Computed values

K₂Fr₄I₅Cl (P-3m1)
functional: r²SCAN
effective mass of electrons: 0.36 m_0

Ca3V2O8 (C2/m)
functional: LDA
effective mass of electrons: 1.75 m_0

AlSc₂Y₂N₅ (C2/m)
functional: r²SCAN
effective mass of electrons: 0.28 m_0

SrHOBr (P63mc)
functional: MS-PBEl
effective mass of electrons: 0.38 m_0

Hf₂S₃Se (Pm), 2D sheet, 1-layer
functional: HSE06+D3
remark: doubtful
effective mass of electrons: 0.40 m_0

AlGaS2Se (Cc)
functional: WC
effective mass of electrons: 0.30 m_0

BiSeBr (P3m1), 2D sheet, 2-layer
functional: sX-LDA
effective mass of electrons: 0.25 m_0

HgZnCd₄S₃Te₃ (Cm)
functional: r²SCAN
remark: doubtful: the gap is so narrow that the bands may be inverted
effective mass of electrons: 0.09 m_0